Computed values

| crystal | symmetry | system | method | result |
|---|---|---|---|---|
| HfIn2Rh4Si | P4/mmm, tetragonal | - | rev-vdW-DF2 | average DOS within approximately ±0.2 eV of the Fermi level 0.489 states/eV per atom |
| CoZn5Zr | P4/mmm, tetragonal | -0.8% biaxial strain in the (001) plane | DFT-PBEsol | average volume per atom 15.2 A^3/atom |